Simulation summary

- tetragonal LiRbSe (space group P4/nmm), uniaxial strain ∥ [100]: -1.2%: rev-vdW-DF2 (remark: without LO-TO splitting) highest Γ-point phonon frequency 371 cm^-1
- tetragonal Al₄Ba (space group I4/mmm), (001) biaxial strain, ε_∥ = +1.5%, ε_⊥ = 0: PBEsol (remark: without LO-TO splitting) highest Γ-point phonon frequency 331 cm^-1
- trigonal NbHf₂S₅Te (space group P3m1): rVV10 (remark: without LO-TO splitting) highest Γ-point phonon frequency 338 cm^-1
- tetragonal UAsSe (space group I4/mmm): r²SCAN (remark: doubtful; without LO-TO splitting) highest Γ-point phonon frequency 189 cm^-1
- monoclinic BiCoTa₃ (space group P2₁/m): PET-OMat-S (machine-learned potential) (remark: without LO-TO splitting) highest Γ-point phonon frequency 336 cm^-1
- tetragonal Au₂LaGeSb (space group P4/nmm): PBEsol (remark: without LO-TO splitting) highest Γ-point phonon frequency 198 cm^-1
- Y3Co2In3 (space group P-62m): SevenNet-l3i5 (machine-learned potential) (remark: without LO-TO splitting) highest Γ-point phonon frequency 157 cm^-1
- monoclinic TaZrHfS₆ (space group Cm): rVV10 (remark: without LO-TO splitting) highest Γ-point phonon frequency 338 cm^-1
- YRh2B2C (space group I4/mmm): r²SCAN (remark: without LO-TO splitting) highest Γ-point phonon frequency 1270 cm^-1
- tetragonal RuW₂Ta₂ (space group I4/mmm): HSE06 (remark: without LO-TO splitting) highest Γ-point phonon frequency 220 cm^-1
- AgPbI3 (space group Cmcm): PBEsol (remark: without LO-TO splitting) highest Γ-point phonon frequency 119 cm^-1
- orthorhombic RhSrBaH₅ (space group Imm2): SevenNet-l3i5 (machine-learned potential) (remark: without LO-TO splitting) highest Γ-point phonon frequency 1564 cm^-1
- monoclinic SnSi₆CGe₆ (space group Cm): PET-OMAD-S (machine-learned potential) (remark: without LO-TO splitting) highest Γ-point phonon frequency 679 cm^-1
- tetragonal Pb₆ZnBa (space group P4/mmm): PET-MAD-S 1.6 (machine-learned potential) (remark: without LO-TO splitting) highest Γ-point phonon frequency 97 cm^-1
- trigonal PuCs₂Cl₆ (space group P3̄m1): PET-OMat-S (machine-learned potential) (remark: without LO-TO splitting) highest Γ-point phonon frequency 280 cm^-1
- orthorhombic Cu₂SrSiTe₄ (space group I222): PET-OMat-S (machine-learned potential) (remark: without LO-TO splitting) highest Γ-point phonon frequency 339 cm^-1